formula; symmetry; system; theory; remark; surface formation energy [J/m^2]; experimental value
CaAlF6; Fm-3m; (001) surface, 12.1 Å film; r²SCAN-L; doubtful: it includes the strain energy of another functional's geometry; 0.34; -
Nb6WPt(100); I4/mmm, #139; 9.2 Å thick film; SOGGA; doubtful: it includes the strain energy of another functional's geometry; 2.66; -
BaRu2O6; P-31m; (11-20) surface, 5.3 Å film; DFT (r2SCAN); -; 0.56; -
La2Sc2Sb2P(100); I4/mmm, #139; 12.0 Å thick film; DFT (r2SCAN); -; 0.79; -
Hf2MoPd; Fm-3m; (110) surface, 11.5 Å film; r²SCAN+D3(BJ)+SOC; -; 2.62; -
Hf2ZrTiN2(010); Amm2, #38; 11.2 Å thick film; hybrid DFT (HSE06); doubtful: it includes the strain energy of another functional's geometry; 2.41; -
Tl2HgSiTe4(001); I-42m, #121; 7.0 Å thick film; HISS; doubtful: it includes the strain energy of another functional's geometry; 0.65; -
ordered Mg0.5Zn0.5Se(010); Pmc2_1, #26; 7.1 Å thick film; DFT-PBEsol; -; 0.43; -
TiTa; P4/nmm; (100) surface, 8.2 Å film; DFT (r2SCAN); -; 2.09; -
Au2Cu3(0001); R-3m, #166; 14.3 Å thick film; hybrid DFT (HSE06); doubtful: it includes the strain energy of another functional's geometry; 1.17; Cu0.6Au0.4 (alloy): mean surface energy = 0.93 J/m² (1123 K)
Zr6MoAg(100); C2/m, #12; 4.7 Å thick film; r²SCAN+SOC; doubtful: it includes the strain energy of another functional's geometry; 1.54; -
Ba4TeI4(010); C2/m, #12; 9.7 Å thick film; hybrid DFT (HSE06); doubtful: it includes the strain energy of another functional's geometry; 0.33; -
La2PtN2; I4/mmm; (001) surface, 12.6 Å film; optB88-vdW; doubtful: it includes the strain energy of another functional's geometry; 1.55; -
CoCu8; I4/mmm; (001) surface, 5.3 Å film; hybrid DFT (HSE06); doubtful: it includes the strain energy of another functional's geometry; 1.44; -
Cs2BeO2(010); C2/m, #12; 8.8 Å thick film; DFT-PBEsol; -; 0.18; -
Ca3Pd2Ga3Ge(10-10); P-62m, #189; 12.6 Å thick film; DFT-PBEsol; -; 1.03; -
Ce2Si7(110); Cmmm, #65; 22.8 Å thick film; MACE-MPA-0 (machine-learned potential); -; 0.98; -
CuAuO2; P63/mmc; (10-10) surface, 5.2 Å film; DFT-PBEsol; -; 0.31; -
TiO2-II(110); Pbcn, #60; 10.5 Å thick film; hybrid DFT (HSE06); -; 0.98; TiO2 (rutile, P42/mnm): mean surface energy = 2.2 J/m² (anhydrous surface)
rocksalt CdO(001); -; 16.5 Å thick film; SevenNet-0 (machine-learned potential); -; 0.51; CdO (Fm-3m): mean surface energy = 0.5 J/m² (rough surface enthalpy from heat of dissolution of powder, heat of solution calorimetry)
AcCuTeO6(11-20); P312, #149; 10.4 Å thick film; DFT (r2SCAN); -; 1.28; -
Mg6La2Ge3(10-10); P-62m, #189; 21.3 Å thick film; DFT-PBEsol; -; 1.01; -
ordered Mg0.2Zn0.8Zr(101); P4/mmm, #123; 9.7 Å thick film; DFT-PBEsol; -; 1.81; -
Ni7As2Te(100); I4/mmm, #139; 7.6 Å thick film; DFT-PBEsol; -; 0.92; -
Ti2WNi(110); P4/mmm, #123; 8.8 Å thick film; r²SCAN+rVV10; -; 2.71; -
PdAuAg4(100); C2/m, #12; 4.3 Å thick film; EAM (force field); -; 1.09; -
Co2ZnAl3(101); P4/mmm, #123; 5.5 Å thick film; hybrid DFT (HSE06); doubtful: it includes the strain energy of another functional's geometry; 1.79; -
CsCdAs(100); P4/nmm, #129; 11.5 Å thick film; DFT-PBEsol; -; 0.39; -
SnGe3Se3Te(11-20); R3m, #160; 4.0 Å thick film; DFT (LDA); doubtful: it includes the strain energy of another functional's geometry; 0.36; -
La2RhSn4(010); Amm2, #38; 11.5 Å thick film; DFT (LDA); doubtful: it includes the strain energy of another functional's geometry; 1.26; -
Nb2VWC3(11-20); R3m, #160; 4.6 Å thick film; PET-MAD-S 1.6 (machine-learned potential); -; 3.09; -
RbI3(010); Pnma, #62; 13.1 Å thick film; DFT (LDA); doubtful: it includes the strain energy of another functional's geometry; 0.11; -